Simulation summary

intermetallic MnFeAl4 (space group P4/mmm, No. 123), Cu_Mn, 1/4 substitution | MS-B86bl | density of states within about 0.4 eV of the Fermi level: 0.254 states/eV per atom | spin polarisation near the Fermi level: -33.39 % | net spin moment of the cell: 2.432 μB | largest spin moment on one atom: 1.165 μB
Sc6AlGaO2 (scandium aluminum gallium oxide) (space group Fmmm, No. 69) | LDA (VWN) | density of states within about 0.4 eV of the Fermi level: 0.609 states/eV per atom